Calculated properties

uncovered (100) face of copper, surface Cu atom (bonded to H and 8 Cu; level with the adsorbate-free surface's top heavy atom; one of 3 alike) beside the adsorbed product of the step N2H4 → NHNH2* + H* (N2H4 dissociates at a bond to H), coverage 0.99 per nm² by r2SCAN+rVV10 (remark: the product may have lower forms) => bond length Cu-H 1.85 Å, shortest bond length Cu-Cu 2.43 Å, longest bond length Cu-Cu 2.59 Å